Computed values

Compound & Symmetry & System & Theory & Remark & Electron effective mass [m_e] \\
\hline
In3GaSe3S & R3m & - & r2SCAN+D3(BJ) & - & 0.13 \\
K2PdMg2Cl8 & C2/m & - & hybrid DFT (HSE06) & doubtful & 3.15 \\
Ag2HgSiSeTe3 & P1 & - & WC & - & 0.17 \\
C5H8Te3 & C2/c & 4 GPa & HSE06+D3 & - & 0.53 \\
C7H5IO2 & P21 & 1.5 GPa & r2SCAN+D3(BJ) & doubtful & 3.80 \\
Mg3S2Se & P-4m2 & - & GLLB-SC & - & 0.28 \\
LuOH & F-43m & - & PBEsol+D3(BJ) & - & 0.55 \\
C2N4O4S3 & C2/c & - & SCAN+rVV10 & - & 3.36 \\